Calculated properties

CaEuH2Br2 (P4mm) by r2SCAN shifted to the HSE06 gap → refractive index at 589 nm (E ⊥ c) 2.03, c-axis refractive index at 589 nm 1.98
Co5Ni2Rh2 (P-1) by DFT (r2SCAN) → net magnetic moment μ 1.43 Bohr magnetons per atom
TaRh3 (R-3m) by DFT (r2SCAN) → average Bader charge of Ta 1.58 e, average Bader charge of Rh -0.53 e
MnIn5 (I4/mcm) by DFT (r2SCAN) → C11 61.8 GPa, C12 32.6 GPa, C13 37.9 GPa, C33 84.8 GPa, C44 15.3 GPa, C66 15.9 GPa
Mn3Pd3Pt2 (Cmmm) by DFT (r2SCAN) → plasma energy 4.52 eV, rms Fermi velocity ⟨v_F²⟩^(1/2) 5.30 ×10⁵ m/s, ρ·λ 14.0 ×10⁻¹⁶ Ω m², ωp,min 4.32 eV, maximum Drude plasma frequency 4.70 eV, ρλ product along the best axis 12.4 ×10⁻¹⁶ Ω m²
Hf2RuPdSb2 (I-42d) by r2SCAN shifted to the HSE06 gap → refractive index at 589 nm (E ⊥ c) 5.08, c-axis refractive index at 589 nm 5.10
NiPdPt (Cmcm) by DFT (r2SCAN) → heat of formation -0.05 eV atom⁻¹
CaIn2Sn6 (C2/m) by DFT (r2SCAN) → worst-axis resistivity scaling figure of merit ρ0 × λ 19.2 ×10⁻¹⁶ Ω m²
NaLa2RhO6 (P21/c) by hybrid DFT (HSE06) → computed E_gap 1.29 eV
Ba2Pd6InAs (R-3m) by DFT (r2SCAN) → L* value 76, a* value 0.00, b* (CIELAB color) -2, chroma C* 2
Sr2FeNbO6 (Fm-3m) by r2SCAN+U shifted to the HSE06 gap → static refractive index n(0) 2.15, high-frequency dielectric constant 4.62, refractive index at 589 nm 2.23, Abbe coefficient 20, direct-transition absorption onset at α = 1 × 10⁴ cm⁻¹ 3.61 eV, computed absorption onset energy minus bandgap 0.10 eV
Hf2MoAl3 (R-3m) by DFT (r2SCAN) → Vzz at the Hf nucleus 13.6 ×10²¹ V/m², EFG asymmetry (Hf) 0.00, unsigned quadrupole coupling constant (QCC) of Hf 1105 MHz, max. NQR freq. (Hf) 237 MHz, Vzz at the Mo nucleus 7.16 ×10²¹ V/m², EFG asymmetry (Mo) 0.00
CsLa2CuTeS3 (Cmcm) by r2SCAN+rVV10 → shortest Cu–S bond length 2.34 Å, shortest La–S bond length 2.77 Å, shortest La–Te bond length 3.24 Å, shortest Cs–S bond length 3.61 Å
Zr4PdGa (P4/mcc) by DFT (r2SCAN) → DOS(EF) 0.73 per eV per atom
MnVS3 (P21/m) by DFT (r2SCAN) → maximum spin moment within an atomic sphere 3.67 μB
BaSrS2 (P4/mmm) by r2SCAN+rVV10 → rate of change of the band gap with pressure -40.1 meV/GPa, computed ∂Eg/∂(ln V) 2.00 eV, computed V(∂Eg^dir/∂V) 2.00 eV, incompressibility K 49.9 GPa